Simulation summary

- Sr$_{2}$Mg$_{3}$Zn$_{2}$ in C2/m, #12: r²SCAN lightness (L*) 86, color coordinate a* 1, yellowness (b*) 3, CIE 1976 a,b chroma 3
- ScMgZnGa in F-43m: r²SCAN lightness (L*) 77, color coordinate a* -3, yellowness (b*) -6, CIE 1976 a,b chroma 6
- La$_{3}$Mg$_{3}$Ir$_{2}$Au in P$\bar{6}$2m, #189: r²SCAN lightness (L*) 79, color coordinate a* 1, yellowness (b*) 1, CIE 1976 a,b chroma 2
- La$_{2}$ScPd$_{3}$Al$_{4}$ in P$\bar{4}$m2, #115: r²SCAN lightness (L*) 79, color coordinate a* 3, yellowness (b*) 4, CIE 1976 a,b chroma 5
- Mg$_{2}$NiSn$_{2}$ in I4$_{1}$/amd, #141: r²SCAN lightness (L*) 81, color coordinate a* 5, yellowness (b*) 4, CIE 1976 a,b chroma 6
- Hf3PtAl3Ge2 in P-62m: r²SCAN lightness (L*) 78, color coordinate a* -3, yellowness (b*) 9, CIE 1976 a,b chroma 9
- ScRh3B4 in P63/m: r²SCAN lightness (L*) 78, color coordinate a* 3, yellowness (b*) 2, CIE 1976 a,b chroma 4
- iron platinum in C2/m, #12: r²SCAN lightness (L*) 81, color coordinate a* 3, yellowness (b*) 0.00, CIE 1976 a,b chroma 3
- ZrTi$_{5}$Mn$_{4}$ in P4/mmm, #123: r²SCAN lightness (L*) 76, color coordinate a* 1, yellowness (b*) 0.00, CIE 1976 a,b chroma 1
- PdCu6Zn2 in C2/m: r²SCAN lightness (L*) 86, color coordinate a* 5, yellowness (b*) 12, CIE 1976 a,b chroma 13
- Sc6Pd5Ga in Cmmm: r²SCAN lightness (L*) 69, color coordinate a* 9, yellowness (b*) 19, CIE 1976 a,b chroma 20
- Ni5ZnB2 in Immm: r²SCAN lightness (L*) 78, color coordinate a* 5, yellowness (b*) 4, CIE 1976 a,b chroma 6
- Hf$_{4}$ZnAl in C2/m, #12: r²SCAN lightness (L*) 79, color coordinate a* 0.00, yellowness (b*) -2, CIE 1976 a,b chroma 2
- Cu$_{2}$CoTe$_{3}$ in C2/m, #12: r²SCAN lightness (L*) 72, color coordinate a* 3, yellowness (b*) 8, CIE 1976 a,b chroma 9
- Sc$_{3}$Pd$_{2}$Zn$_{3}$ in P$\bar{6}$2m, #189: r²SCAN lightness (L*) 80, color coordinate a* -1, yellowness (b*) 5, CIE 1976 a,b chroma 6
- Ba$_{2}$AgZn in P4/mmm, #123: r²SCAN lightness (L*) 67, color coordinate a* 2, yellowness (b*) -14, CIE 1976 a,b chroma 14
- Ti5MoZn2 in I4/mmm: r²SCAN lightness (L*) 77, color coordinate a* -2, yellowness (b*) -1, CIE 1976 a,b chroma 2
- Y$_{4}$BiAsTe$_{2}$ in P2/m, #10: r²SCAN+rVV10 lightness (L*) 61, color coordinate a* -3, yellowness (b*) -4, CIE 1976 a,b chroma 4
- MgInSn$_{3}$ in Ama2, #40: r²SCAN lightness (L*) 85, color coordinate a* 0.00, yellowness (b*) 0.00, CIE 1976 a,b chroma 0.00
- La$_{6}$Au$_{5}$Sn in Cmmm, #65: r²SCAN lightness (L*) 80, color coordinate a* 2, yellowness (b*) 8, CIE 1976 a,b chroma 8
- ScCu$_{8}$In$_{3}$ in R3m, #160: r²SCAN lightness (L*) 85, color coordinate a* 1, yellowness (b*) 5, CIE 1976 a,b chroma 5
- Hf3Rh2Si3 in Cmcm: r²SCAN lightness (L*) 74, color coordinate a* 3, yellowness (b*) 1, CIE 1976 a,b chroma 3
- RuIrCu in P4/nmm: r²SCAN lightness (L*) 87, color coordinate a* 1, yellowness (b*) -1, CIE 1976 a,b chroma 2
- Ti$_{3}$N$_{2}$ in R$\bar{3}$c, #167: r²SCAN lightness (L*) 76, color coordinate a* 0.00, yellowness (b*) 6, CIE 1976 a,b chroma 6
- Ca$_{2}$Mg$_{4}$Zn$_{3}$ in C2/m, #12: r²SCAN lightness (L*) 91, color coordinate a* -1, yellowness (b*) 2, CIE 1976 a,b chroma 2
- Sc4AsSe3 in Cmmm: r²SCAN lightness (L*) 46, color coordinate a* 9, yellowness (b*) -13, CIE 1976 a,b chroma 16
- CaMgRh in P$\bar{6}$2m, #189: r²SCAN lightness (L*) 80, color coordinate a* 4, yellowness (b*) -1, CIE 1976 a,b chroma 4
- TiZnAl$_{2}$ in P4/mmm, #123: r²SCAN lightness (L*) 78, color coordinate a* -5, yellowness (b*) 6, CIE 1976 a,b chroma 8
- AgGa$_{5}$Bi in P4/mmm, #123: r²SCAN lightness (L*) 93, color coordinate a* 0.00, yellowness (b*) 0.00, CIE 1976 a,b chroma 0.00
- LaRhIn$_{2}$ in Cmcm, #63: r²SCAN lightness (L*) 77, color coordinate a* 0.00, yellowness (b*) 0.00, CIE 1976 a,b chroma 0.00
- Y$_{8}$NSe$_{4}$S$_{3}$ in R$\bar{3}$m, #166: r²SCAN lightness (L*) 76, color coordinate a* -1, yellowness (b*) 39, CIE 1976 a,b chroma 39
- BaPdZnIn$_{2}$ in P4/nmm, #129: r²SCAN lightness (L*) 86, color coordinate a* -3, yellowness (b*) 18, CIE 1976 a,b chroma 19